formula, space group, case, functional, remark, result
Sc2TiSiO7 (010), "Cm, No. 8", 13.1-Å-thick slab, PBEsol, -, calculated band gap 3.70 eV
Mg2CaCl6, "C2/m, No. 12", "two-dimensional crystal, 1-layer", PBE+D3(BJ), -, ΔHf -2.13 eV/atom
InAlS3, R32, -, r2SCAN+D4, -, directionally averaged hole effective mass (harmonic mean) 0.674 mₑ
Sr2HfZrO6, "I4/m, No. 87", "H replacing O (H_{O}) (2-fold site), 1 out of 18", PBE, -, unit cell dimension a 5.812 angstrom; lattice parameter c 8.373 angstrom; ⟨d⟩ from the doped site to its 2 NNs 2.163 angstrom; atomic volume change ΔΩ/Ω0 0.437 %
ordered Ge0.625Sn0.375, "P3m1, No. 156", "In replacing Sn (In_{Sn}) (site 3 of 3), 16.7% In-doped", PBE, -, unit cell dimension a 4.286 angstrom; lattice parameter c 14.26 angstrom; ⟨d⟩ from the doped site to its 4 NNs 2.722 angstrom; atomic volume change ΔΩ/Ω0 -0.084 %
cobalt ditelluride (CoTe2), "P-3m1, No. 164", "two-dimensional crystal, 1-layer", rev-vdW-DF2, -, workfunction 5.12 eV
GeBiSb3Se7, "P3m1, No. 156", "Ti replacing Sb (Ti_{Sb}) (site 2 of 3), 1 out of 12", LDA, "doubtful: the moment doesn't fit the electron count, so bands are partly filled on this k-mesh", cell spin magnetic moment 0.563 μB; largest atomic spin magnetic moment 0.454 μB
Mg2GeSiN4, Pc, "O substituting for N (site 2 of 4), 1 in 16", PBE, -, substitutional energy -0.52 eV
gallium mononitride (GaN), -, "thin film exposing the (10-10) face, approximately 8 Å thick, with Al on the outermost Ga sites", PBE0@PBE, -, E_vac − E_CBM 2.97 eV
Ge2HfSiN4O2, "P1, No. 1", -, SevenNet-l3i5 (machine-learned potential), -, ΔHf -1.19 eV/atom
Au4O3S3, "C2, No. 5", -, MACE-MPA-0 (machine-learned potential), -, Hill-averaged shear modulus GH 16.78 GPa; Hill Young's modulus EH 44.80 GPa; Poisson's ratio νH in the Hill approximation 0.335; longitudinal wave velocity of the polycrystalline aggregate 2.805 km s⁻¹; aggregate shear-wave velocity VS 1.398 km s⁻¹; ΘD (elastic) 178.1 K
TiSnS4 (110), "Imma, No. 74", 7.6-Å-thick slab, r2SCAN, doubtful: it includes the strain energy of another functional's geometry, E_surf 0.37 J/m^2
LaIrSi3, "I4mm, No. 107", "Pt replacing Ir (Pt_{Ir}), 1 out of 5", r2SCAN, -, substitutional energy 0.04 eV
CoFe (11-20), "P-6m2, No. 187", 5.0-Å-thick slab, r2SCAN, -, N(E) within ~0.2 eV of EF 0.829 states/eV per atom; largest atomic spin magnetic moment 3.081 μB
germanium antimonide (GeSb), "Fm-3m, No. 225", "(001) surface plane, 11.4-Å-thick slab", optB88-vdW, -, workfunction 4.79 eV
Pt4TeS3Se4, P3, "neutral Se vacancy (site 2 of 2), 36-atom cell", PBEsol, -, mean radial shift ⟨Δr⟩ of the defect's first neighbours (negative if inward) -0.009 angstrom; largest atomic shift in the host crystal 0.089 angstrom